First-principles data

S in P3221, +1.5% uniaxial strain along [0001], other dimensions held by PET-OMat-S+D3(BJ) (machine-learned potential) (remark: doubtful: it relaxed to a cell whose proportions differ from the given one's by over 8%) → energy relative to the unstrained cell 2.081 meV/atom, uniaxial stress, positive in tension 1.872 GPa
Mg3ZnO4 in Pmm2, +3% biaxial strain in the (001) plane, other dimensions held by DFT (r2SCAN) → energy relative to the unstrained cell 18.00 meV/atom, mean in-plane stress, positive in tension 8.465 GPa
α-quartz SiO2 in P3221, +0.5% uniaxial strain along [0001] by DFT (LDA) → energy relative to the unstrained cell 0.001 meV/atom, uniaxial stress, positive in tension 0.497 GPa
AgBiOTe in P4/nmm, [001]–[110] shear strain: +0.75% by SevenNet-l3i5 (machine-learned potential) → energy relative to the unstrained cell 0.056 meV/atom, shear stress 0.107 GPa
wurtzite aluminum nitride in P6₃mc, +1% strain applied along the [0001] axis by MEAM (force field) → energy relative to the unstrained cell 0.800 meV/atom, uniaxial stress, positive in tension 2.476 GPa
SbS₂ in C2/m, +1% (001) biaxial strain, out-of-plane dimension fixed by r²SCAN+D3(BJ) → energy relative to the unstrained cell 1.442 meV/atom, mean in-plane stress, positive in tension 0.967 GPa
Ag3VTe4 in P-43m, +1% biaxial strain in the (110) plane by DFT-PBEsol → energy relative to the unstrained cell 0.622 meV/atom, mean in-plane stress, positive in tension 0.322 GPa
Ga₂AlN₃ in I4̄m2, -0.75% (110) biaxial strain by MS2 → energy relative to the unstrained cell 1.235 meV/atom, mean in-plane stress, positive in tension -2.045 GPa
Sn2S3Se in P-1, +1.6% biaxial strain in the (100) plane by CHGNet 0.3.0+D3(BJ) (machine-learned potential) → energy relative to the unstrained cell 2.326 meV/atom, mean in-plane stress, positive in tension 1.057 GPa
BaCaAg₂As₂ in P3̄m1, +2% (112̄0) biaxial strain by r²SCAN+SOC → energy relative to the unstrained cell 6.170 meV/atom, mean in-plane stress, positive in tension 1.914 GPa
zinc hexafluorotitanate (ZnTiF₆) in Fm3̄m, -3% (001) biaxial strain by MS-PBEl → energy relative to the unstrained cell 20.66 meV/atom, mean in-plane stress, positive in tension -7.894 GPa
YScGaN3 in P3m1, +1% uniaxial strain along [1-100] by PET-OMat-S (machine-learned potential) → energy relative to the unstrained cell 0.117 meV/atom, uniaxial stress, positive in tension -0.775 GPa
Zn₂STe in R3m, [0001]–[11̄00] shear strain: +5.4% by Stillinger-Weber (force field) → energy relative to the unstrained cell 5.801 meV/atom, shear stress 1.419 GPa
dicobalt carbide (Co₂C) in Pnnm, ε = +2.4% along [100], all other strain components zero by MACE-MPA-0 (machine-learned potential) → energy relative to the unstrained cell 4.086 meV/atom, uniaxial stress, positive in tension 5.855 GPa
Mg₂Pd₃Sb in P3̄m1, +1.2% (0001) biaxial strain by HSEsol (remark: doubtful) → energy relative to the unstrained cell 3.588 meV/atom
MgZnO₂ in R3̄m, [0001]–[112̄0] shear strain: +1.8% by rigid-ion Morse (force field) → energy relative to the unstrained cell 0.966 meV/atom, shear stress 1.853 GPa